{"compound": "amorphous InGaZnO4 with a low mass density of 5.24 g cm⁻³", "system": "Ga atom (bonded to 4 O; 3.24 Å from the defect) at an O vacancy holding two H (charge 0; as two H on metals; the missing O was bonded to 1 In, 1 Ga and 1 Zn; nearest metals Ga at 1.7 Å, Zn at 1.8 Å, In at 2.7 Å, Zn at 2.8 Å and In at 3.5 Å)", "method": "HSE06 on r2SCAN geometries", "remark": "such values missed their lab check; a learned potential made the glass; the sign means little, as η is near 1", "⁷¹Ga C_Q [MHz]": -12.2}